[DFT (PBEsol)] Rh2NiZn4 (I4/mmm): computed band gap Eg = 0.00 eV
[DFT (LDA)] ordered Ga0.75Al0.25N (P-43m, cubic): computed band gap Eg = 2.47 eV [expt.: Ga0.75Al0.25N (alloy, amorphous): optical gap = 4.1 eV (film, from transmission cutoff near 300 nm, UV-visible transmission)]
[GW (G₀W₀@HSE06)] CsZn2BO3Cl2 (R32, rhombohedral), (0001) biaxial strain, ε = -1%: computed band gap Eg = 6.82 eV
[hybrid DFT (HSE06)] hexagonal tungsten silicide: computed band gap Eg = 0.42 eV [expt.: WSi2 (hexagonal, P6222): band gap = 0.4 eV (film, from temperature dependence of resistivity, resistivity versus temperature)]